First-principles data

formula & case & method & remark & HOMO energy relative to the polar Pca2_1 phase, anion-aligned [eV] & CBM relative to the polar Pca21 phase's CBM, anion-aligned [eV] \\
\hline
antipolar orthorhombic (Pbca) ZrO2 with Y on 6.25% of the cation sites, Ga on 6.25% of the cation sites and compensating vacancies on 3.12% of the O sites & stress-free, one quasi-random Zr28Y2Ga2O62 cell & HSE06 on r2SCAN+rVV10 geometries & not checked against measurements & 0.03 & 0.10 \\
antipolar Pbca-ZrO$_2$ with 6.25% of the host cations replaced by ytterbium and 1.56% of the oxygen sites left vacant to compensate & relaxed lattice parameters and positions (zero stress), one Zr$_{30}$Yb$_2$O$_{63}$ SQS, no configurational averaging & HSE06 on r2SCAN+rVV10 geometries & not checked against measurements; 4f levels left out & -0.11 & -0.03 \\